Simulation summary

[rVV10] Pt₃VS₄Se₄ (space group Pm), isolated sheet, 1 layer: net spin moment = 0.08 μ_B/atom